Task: estimate the HISS result for the (101) surface plane of CuGa2Te4 in I-42m (15.5 Å film).
Answer: density of states within about 0.2 eV of the Fermi level 0.463 states/eV per atom

Q: What does DFT-PBEsol give for the (001) surface plane of Ca3Pd2As4 in C2/m (16.1 Å film)?
A: The density of states within about 0.2 eV of the Fermi level is 0.416 states/eV per atom.

Q: What does hybrid DFT (HSE06) give for the (11-20) surface of CoCu3In6 in P3m1 (4.5 Å film) (remark: doubtful)?
A: The density of states within about 0.2 eV of the Fermi level is 0.373 states/eV per atom.

Q: What does DFT-PBEsol give for the (101) surface plane of PrCo2B2 in I4/mmm (9.9 Å film) (remark: doubtful: the run may have ended in a false, metastable or unconverged electronic or spin state)?
A: The density of states within about 0.2 eV of the Fermi level is 1.692 states/eV per atom and the spin polarisation near the Fermi level is 68.24 %.

Task: estimate the DFT-PBEsol result for the (100) surface plane of Bi3Sb2Te2 in C2/m (21.6 Å film).
Answer: density of states within about 0.2 eV of the Fermi level 0.332 states/eV per atom

Task: estimate the v2-sregTM result for the (010) surface plane of VRh5 in Cmmm (22.5 Å film).
Answer: density of states within about 0.2 eV of the Fermi level 0.889 states/eV per atom

Q: What does MS-PBEl give for the (110) surface plane of L21 ZrPd2In (9.2 Å film)?
A: The density of states within about 0.2 eV of the Fermi level is 0.643 states/eV per atom.

Q: What does DFT-PBEsol give for the (10-11) surface plane of ruthenium (4.1 Å film)?
A: The density of states within about 0.2 eV of the Fermi level is 1.123 states/eV per atom.

Q: What does hybrid DFT (HSE06) give for the (010) surface of Ta2W2C3Si in C2/m (7.7 Å film)?
A: The density of states within about 0.2 eV of the Fermi level is 0.288 states/eV per atom.

Task: estimate the WC result for the (001) surface plane of W2Pt4Ni3 in C2/m (15.1 Å film).
Answer: density of states within about 0.2 eV of the Fermi level 0.644 states/eV per atom

Q: What does DFT-PBEsol give for Co4Ni in Immm?
A: The density of states within about 0.2 eV of the Fermi level is 1.101 states/eV per atom, the spin polarisation near the Fermi level is -72.64 % and the largest spin moment on one atom is 1.626 μB.

Task: estimate the hybrid DFT (HSE06) result for the (100) surface plane of orthorhombic chromium monoboride (4.3 Å film).
Answer: density of states within about 0.2 eV of the Fermi level 0.465 states/eV per atom

Task: estimate the HISS result for the (101) surface plane of Nb4GaSb2 in I4/mcm (8.9 Å film).
Answer: density of states within about 0.2 eV of the Fermi level 0.413 states/eV per atom

Task: estimate the hybrid DFT (HSE06) result for the (001) surface of VMo2 in C2/m (13.1 Å film).
Answer: density of states within about 0.2 eV of the Fermi level 0.545 states/eV per atom

Task: estimate the DFT (r2SCAN) result for the (110) surface of orthorhombic NiGe in Pnma (5.8 Å film).
Answer: density of states within about 0.2 eV of the Fermi level 0.524 states/eV per atom

Q: What does SG4 give for Pd5Au in Cmmm?
A: The density of states within about 0.2 eV of the Fermi level is 1.846 states/eV per atom.